DFT results

As2 Fr2 S6 Sn1 (P3̄m1) by r2SCAN+rVV10 => E_hull 0.0 meV/atom, density 4.72 g/cc, heat of formation with spin-orbit effects included -0.745 eV/atom
RbNaRe2O8 (C2/m) by DFT (r2SCAN) => electron effective mass m* 5.40 m₀
Au1 Ga6 Y1 (P4/mmm) by DFT (r2SCAN) => Y 4d partial density of states at the Fermi level per eV per Y atom 0.28, Au 5d partial density of states at the Fermi level per eV per Au atom 0.045, Ga 4s partial density of states at the Fermi level per eV per Ga atom 0.057, Ga 4p partial density of states at the Fermi level per eV per Ga atom 0.13
La3 Pd4 Zn7 (C2/m) by DFT (r2SCAN) => resistivity–mean free path product along the worst axis 27.9 ×10⁻¹⁶ Ω m²
Br4 Sr1 Zn1 (I4₁/a) by r2SCAN+SOC => spin splitting ΔE_VB 0.00 meV, linear spin-splitting coefficient for holes 0.00 eV Å, spin splitting of the conduction band 0.00 meV, k-linear conduction-band spin-splitting coefficient 0.00 eV Å
C2 Ca1 Fe1 Rh1 (I4̄m2) by DFT (r2SCAN) => CIELAB lightness 71, colour parameter a* -3, b* 5, chroma (C*_ab) 5
C₁₀H₁₄N₂O₄S (P1̄) by r2SCAN+rVV10 => ∂E_g/∂p -81.6 meV/GPa, computed hydrostatic deformation potential of the gap (dE_g/dlnV) 0.70 eV, computed direct band gap deformation potential ∂E_g,dir/∂ln V 0.30 eV, bulk modulus (K) 8.6 GPa
Cl6 Sn1 Tl1 V1 (P312) by r2SCAN+U+rVV10 => J_s 0.088 T
Ir3 La3 Zn2 (Cmcm) by DFT (r2SCAN) => bare intraband plasma frequency ħω_p 2.67 eV, lowest unscreened intraband plasma energy over electric-field directions 2.32 eV, lowest plasmon energy 13.02 eV, percentage of solar radiation absorbed by an opaque slab 42 %, luminous transmittance T_lum for a 10 nm thin film 19 %, spectral width of the hyperbolic regime 0.00 eV
CuC₁₀O₂N₂H₈S₂ (P1̄) by r2SCAN+rVV10 => ∂E_g/∂p -70.8 meV/GPa, computed hydrostatic deformation potential of the gap (dE_g/dlnV) 0.97 eV, computed direct band gap deformation potential ∂E_g,dir/∂ln V 0.59 eV, bulk modulus (K) 13.7 GPa
Cu4 Hf3 Si6 (I4/mmm) by DFT (r2SCAN) => Drude plasma frequency 3.76 eV, r.m.s. Fermi speed 6.27 ×10⁵ m/s, ρλ 22.8 ×10⁻¹⁶ Ω m², smallest intraband plasma frequency 2.45 eV, ω_p,max 4.26 eV, ρλ along the most favorable axis 18.3 ×10⁻¹⁶ Ω m²
O6 Ta1 Tl1 Zr1 (P4₂nm) by r2SCAN+SOC => spin splitting ΔE_VB 0.00 meV, spin splitting of the conduction band 0.00 meV
In1 S4 Ta2 (Imm2) by DFT (r2SCAN) => ε_2 at 0.5 eV excluding the intraband (Drude) term 2.7, ε_2 at 0.75 eV excluding the intraband (Drude) term 5.0, ε_2 at 1 eV excluding the intraband (Drude) term 5.1, ε_2 at 1.25 eV excluding the intraband (Drude) term 4.4, ε_2 at 1.5 eV excluding the intraband (Drude) term 4.1, ε_2 at 2 eV excluding the intraband (Drude) term 4.8
Ag7Au2In2 (C2/m) by DFT (r2SCAN) => avg. Bader vol. (Ag) 18.2 Å^3, avg. Bader vol. (Au) 21.6 Å^3, avg. Bader vol. (In) 18.9 Å^3
F8 Ga2 Rb1 Tl1 (I4̄) by DFT (r2SCAN) => average Bader charge of Rb 0.93 e, average Bader charge of Tl 0.93 e, average Bader charge of Ga 2.14 e, average Bader charge of F -0.77 e
Al3 Ga4 Mg1 (Pmma) by DFT (r2SCAN) => bare intraband plasma frequency ħω_p 8.93 eV, lowest unscreened intraband plasma energy over electric-field directions 8.30 eV, lowest plasmon energy 14.31 eV, plasmonic figure of merit −ε′/ε″ at 633 nm 2.7, percentage of solar radiation absorbed by an opaque slab 8 %, luminous transmittance T_lum for a 10 nm thin film 8 %
Al2 Ga3 Y1 (P3̄m1) by DFT (r2SCAN) => elastic stiffness constant C11 153 GPa, elastic stiffness constant C12 58.9 GPa, elastic stiffness constant C13 35.3 GPa, elastic stiffness constant C33 140 GPa, elastic stiffness constant C44 57.2 GPa, elastic stiffness constant C14 -11.2 GPa
C₁₆H₁₄N₈S₂ (P2₁/c) by r2SCAN+rVV10 => average Bader charge of C 0.13 e, average Bader charge of H 0.08 e, average Bader charge of N -0.45 e, average Bader charge of S 0.23 e
Mg5 Sn3 (Cmmm), 119Sn Mössbauer spectroscopy by DFT (r2SCAN) => site-averaged isomer shift δ_IS (CaSnO₃ or SnO₂ reference) 2.19 mm/s
Ac2MnCrO6 (Cmmm) by r2SCAN+U => avg. Bader vol. (Mn) 7.2 Å^3, avg. Bader vol. (Cr) 7.2 Å^3, avg. Bader vol. (Ac) 19.9 Å^3, avg. Bader vol. (O) 11.7 Å^3
Mn1 O11 P4 (P2₁/c) by hybrid DFT (HSE06) => computed E_g (direct) 5.61 eV
Ra2MgPaO6 (Fm-3m) by DFT (r2SCAN) => magnetization M 0.10 μ_B/atom
Ba3 La1 Nb2 O9 (P3̄m1) by DFT (r2SCAN) => local magnetic moment on Nb 0.07 μ_B
Co2 Se8 Ta11 (Pnnm) by DFT (r2SCAN) => elastic stiffness constant C11 135 GPa, elastic stiffness constant C12 64.5 GPa, elastic stiffness constant C13 54.8 GPa, elastic stiffness constant C22 120 GPa, elastic stiffness constant C23 50.3 GPa, elastic stiffness constant C33 183 GPa